Computed values

compound, space group, system, theory, remark, result
Ge interstitial in a-TiSi, -, "largest interstitial voids as initial sites, relaxed, arithmetic mean over sites", PBEsol on r²SCAN geometries, the same calculation in r2SCAN missed its lab check; a learned potential made the glass; single hops understate the barrier to diffusion, barrier of the easiest single hop 1.21 eV; solution energy at the easiest hop's saddle (against bulk Ge) 1.58 eV
parallel bilayer of GaSe-type InTe in AbbA BccB stacking, -, "stacking sequence read from the bottom up, capital letters denote anions", r²SCAN+rVV10, not checked against measurements, electrostatic potential step (vacuum above minus below) -32.8 mV; mean electrostatic potential at the upper layer's atoms minus the lower's -33.7 mV; electron transfer from the lower layer to the upper 1.07 ×10¹² cm⁻²
"t-ZrO2 (112) slab in vacuum (P42/nmc, 8 cation layers)", -, "orientation given for a 3.6 × 3.6 × 5.2 Å bulk cell, each surface with 1 NH in place of 1 O per 37 Å²", LDA on r²SCAN+rVV10 geometries, not checked against measurements; the bare film is only metastable, "energy change from the bare film (per O replaced by NH, taking up NH3 and giving off H2O, negative if favorable) 0.747 eV"
splitting of surface-bound CH3CH2OH into surface-bound CH2CH2OH and H on the iridium (111) surface already carrying 1.9 cyclopentadienyl ligands per square nanometer, -, slab cell with a surface area of 1.61 nm², RPBE//rev-vdW-DF2, not checked against measurements; the layer has a lower arrangement that the search missed, reaction energy (each species adsorbed separately) 0.21 eV
amorphous In-Ga-Zn-O (In:Ga:Zn = 2:3:1), -, "O atom (neighbours Zn at 1.96 Å (which has 4 O), Ga at 2.03 Å (5 O), In at 2.11 Å (6 O), In at 2.33 Å (6 O)), pristine, quenched model 6, 1 eV broadening, energies calibrated against the measured ZnO peak", r²SCAN with a full core hole, such values missed their lab check; a learned potential made the glass, onset of the O K-edge absorption (where the cross-section reaches 0.25 Mb) 532.00 eV; centroid of the O K-edge absorption (over 528 to 548 eV) 538.50 eV; peak energy of the O K-edge absorption (1st of 4 peaks) 533.7 eV; peak energy of the O K-edge absorption (2nd of 4 peaks) 536.7 eV; peak energy of the O K-edge absorption (3rd of 4 peaks) 540.1 eV; peak energy of the O K-edge absorption (4th of 4 peaks) 544.5 eV
zinc-blende GaAs, F-43m, "O_{As}-Si_{Ga} complex, charge -1, spin 1/2, about Cs symmetry, nucleus: As with 4 Ga at 2.43 to 2.55 Å, 2.55 Å from the atom with the most spin, mean of 2 alike", DD-PBE0 on HSE06 geometries, this charge is never the stable one; the isotropic part lacks core polarization, isotropic ⁷⁵As hyperfine coupling a 77.2 MHz; axial ⁷⁵As hyperfine coupling b (A∥ = a + 2b) 7.28 MHz
amorphous In-Ga-Zn-O (In:Ga:Zn = 1:4:1), -, "O atom (bonded to 1 In and 3 Ga; to 3 Ga without the defect; 3.33 Å from the defect) at an O vacancy (charge 0; the missing O was bonded to 1 In, 1 Ga and 2 Zn; nearest metals Zn at 1.7 Å, In at 1.7 Å, Zn at 1.8 Å, Ga at 2.4 Å and Ga at 3.6 Å)", LAK on r²SCAN geometries, such values missed their lab check; a learned potential made the glass, quadrupole coupling C_Q of ¹⁷O 3.01 MHz
regular Si atom (as a self-trapping site) near the interface of SiO2 on Si(001) (model 2), -, "4.9 Å into the amorphous SiO2 from interface 2, at a site bonded to 4 O, Fermi level at the VBM of Si", DFT-r2SCAN, one site in one model; not checked against measurements, formation energy from the neutral site as built (charge 0) 0.00 eV